Simulation summary

1. NiCuAl3 (space group P3m1), (11-20) surface, 6.1 Å film: DFT (LDA) (remark: doubtful: it includes the strain energy of another functional's geometry) surface energy 1.68 J/m²
2. (100) GaIn2As3 surface (space group #119), 6.3 Å thick layer: DFT (LDA) (remark: doubtful: it includes the strain energy of another functional's geometry) surface energy 0.72 J/m²
3. (100) MoTi surface (space group #65), 9.5 Å thick layer: optB86b-vdW (remark: doubtful: it includes the strain energy of another functional's geometry) surface energy 2.78 J/m²
4. (10-10) MnNbGe surface (space group #189), 5.5 Å thick layer: DFT (LDA) surface energy 2.86 J/m²
5. (11-20) BiRh2Zr2Sb surface (space group #160), 6.8 Å thick layer: PET-MAD-S 1.6 (machine-learned potential) surface energy 1.61 J/m²
6. (100) orthorhombic nickel germanide surface (space group #62), 10.7 Å thick layer: DFT-PBE surface energy 1.84 J/m²
7. (11-20) ordered Mg0.5Zn0.5O surface (space group #156), 4.9 Å thick layer: PET-OMat-S (machine-learned potential) surface energy 1.16 J/m²
8. (010) ordered Mg0.5Cd0.25Hg0.25Te surface (space group #8), 7.0 Å thick layer: PET-OMat-S (machine-learned potential) surface energy 0.24 J/m²
9. (111) delta-titanium hydride surface (space group #225), 12.8 Å thick layer: DFT-PBE surface energy 1.28 J/m²
10. (110) Ga2RuLi surface (space group #225), 10.7 Å thick layer: PET-OMAD-S (machine-learned potential) surface energy 1.08 J/m²
11. (100) InPt2As surface (space group #31), 7.4 Å thick layer: DFT-PBE (remark: doubtful: it includes the strain energy of another functional's geometry) surface energy 0.99 J/m²
12. In (space group P63/mmc), (10-10) surface, 8.6 Å film: DFT-PBEsol surface energy 0.42 J/m²; vs experiment: In (phase not stated): mean surface energy = 0.674 J/m² (high temperature, printed temperature unit doubtful)
13. (101) L10 FeNi surface, 10.1 Å thick layer: DFT-PBEsol surface energy 2.56 J/m²
14. (11-20) wurtzite boron nitride surface, 7.6 Å thick layer: DFT-PBEsol surface energy 2.54 J/m²
15. (100) ordered GaAs0.2Sb0.8 surface (space group #44), 8.7 Å thick layer: WC (remark: doubtful: it includes the strain energy of another functional's geometry) surface energy 0.57 J/m²
16. CdTe (cadmium telluride), (110) facet, 11.3 Å thick layer: DFT (LDA) surface energy 0.36 J/m²
17. (111) Cu3Au-type Pt3Sc surface, 6.9 Å thick layer: DFT-PBE surface energy 1.75 J/m²
18. (110) Al2NiRu surface (space group #123), 10.5 Å thick layer: PET-OMat-S (machine-learned potential) surface energy 1.88 J/m²
19. (110) ordered In0.5Al0.5N surface (space group #122), 4.9 Å thick layer: DFT (LDA) surface energy 2.16 J/m²
20. GaNbO4 (gallium niobate) (space group #65), (010) facet, 10.0 Å thick layer: DFT-r2SCAN surface energy 0.46 J/m²
21. (11-20) CuPt-ordered In0.5Ga0.5Sb surface (space group #160), 4.5 Å thick layer: DFT-PBE surface energy 0.30 J/m²
22. Fe3Co (space group Cmmm), (010) surface, 4.0 Å film: DFT-PBE surface energy 2.34 J/m²
23. Cs2TaCl6 (space group Fm-3m), (111) surface, 18.4 Å film: PET-OMat-S (machine-learned potential) surface energy 0.05 J/m²
24. (100) NiIrGe2 surface (space group #31), 7.3 Å thick layer: DFT-PBE surface energy 1.53 J/m²
25. Al6As5P (space group Cm), (010) surface, 12.1 Å film: DFT-PBE surface energy 0.72 J/m²
26. Zr4CN3 (space group C2/m), (010) surface, 8.1 Å film: DFT-r2SCAN (remark: doubtful: it includes the strain energy of another functional's geometry) surface energy 3.03 J/m²
27. (010) MoPAs surface (space group #36), 11.6 Å thick layer: DFT-PBEsol (remark: doubtful: it includes the strain energy of another functional's geometry) surface energy 1.25 J/m²
28. (110) MoWN surface (space group #74), 5.9 Å thick layer: MACE-MPA-0 (machine-learned potential) surface energy 2.36 J/m²
29. (10-10) Ti2HfN3 surface (space group #164), 5.3 Å thick layer: DFT (LDA) (remark: doubtful: it includes the strain energy of another functional's geometry) surface energy 3.41 J/m²
30. CdZn2S3 (space group I-4m2), (100) surface, 3.9 Å film: MACE-MPA-0 (machine-learned potential) surface energy 0.29 J/m²
31. CoAl (cobalt aluminide) (space group #187), (11-20) facet, 4.1 Å thick layer: DFT-PBEsol surface energy 2.32 J/m²
32. (11-20) HfScSi surface (space group #194), 9.3 Å thick layer: PET-OMAD-S (machine-learned potential) surface energy 1.40 J/m²